First-principles data

We ran r²SCAN+rVV10 on one H2O molecule on free-standing monolayer 1H-MoS2 with two S vacancies, one in each face and as close as they can be (dissociated and chemisorbed) (remark: one such state, which may not be the lowest) and found that its distance of its centre of mass from the sheet's mid-plane is 1.17 Å, its lateral distance of its centre of mass from the defect's centre is 0.00 Å, its Bader charge of the molecule's atoms together is -0.96 e, its shortest distance from the molecule's O to the sheet's Mo is 2.16 Å, its shortest distance from the molecule's H to the sheet's Mo is 2.02 Å and its longest O-H distance between the molecule's formerly bonded atoms is 2.196 Å.

We ran DFT (r2SCAN) on W on Ni's site in NiAl in Pm-3m (remark: not checked against measurements) and found that its formation energy relative to that of W's most stable site (extreme Ni-rich limit, where a native defect costs no energy) is 1.48 eV, its formation energy relative to that of W's most stable site (extreme Al-rich limit, where a native defect costs no energy) is 0.00 eV and its formation energy relative to that of W's most stable site (chemical potentials midway between their two extremes) is 0.45 eV.

When the O-loss channel forming MoCl₃⁻ in DEA to gaseous MoOCl₃ is calculated with B2GP-PLYP-D3(BJ)//ωB97X-D3(BJ) (remark: not checked against measurements), the thermochemical threshold energy at 0 K is 3.95 eV.

We ran DD-RSH-CAM on a chromium dopant on a cadmium site in greenockite (cadmium sulfide) (remark: this method missed its lab check on levels) and found that its emission width at 300 K (electron capture at charge +1) is 0.43 eV.

We ran r²SCAN on r²SCAN+rVV10 geometries on a surface Si atom (bonded to 3 Si, and to Ge of the adsorbate; 0.3 Å below the adsorbate-free surface's top heavy atom) beside reacted GeH4 (split into GeH3 (on Si) and H (on Si)) on clean Si(100)-p(2×2) with buckled dimers (coverage 0.85 per nm²) (remark: other products may be lower) and found that its Bader charge of Si (ground state) is 0.13 e and its Bader charge of Si (with the core hole, counting its charge) is -1.24 e.

We ran rev-vdW-DF2 on r²SCAN+rVV10 geometries on lone Zr atom on a substrate-free pristine 1T-TiS₂ single layer (remark: not checked against measurements) and found that its barrier to pass through the sheet from where it lands is 1.57 eV.

We ran RPBE//r²SCAN+rVV10 on the etch step *WOF3 + *F → WOF4(g) (the W is an adatom, and takes F from the terrace) on W(110) with its terrace covered by 8.0 F per nm² (1.13 nm² cell) (remark: not checked against measurements) and found that its activation barrier is 0.89 eV, its reverse barrier (from an intermediate) is 0.09 eV and its overall barrier (largest rise from any state to a later one, desorption included) is 1.34 eV.

When bis(ethylbenzene)molybdenum adsorbed on a full inhibitor layer of bis(dimethylamino)dimethylsilane (bound by SiMe2(NMe2)2 + H* → SiC4H12N* + C2H7N; 2.1 per nm²), less one molecule per cell, on non-crystalline SiO₂ with 4.1 surface OH groups per square nanometer (1.45 nm² cell) is calculated with transition-state theory on HSE06-D3(BJ)//r²SCAN+rVV10 (remark: not checked against measurements; one patch of a glass that a learned potential made; the reference layer relaxed to a lower form; the slab has a lower form; with estimated vibrations), the Arrhenius activation energy of molecular desorption (250 °C) is 0.92 eV, the log10 of the rate constant of molecular desorption in s⁻¹ (150 °C) is 7.5, the log10 of the rate constant of molecular desorption in s⁻¹ (250 °C) is 9.6 and the log10 of the rate constant of molecular desorption in s⁻¹ (350 °C) is 11.0.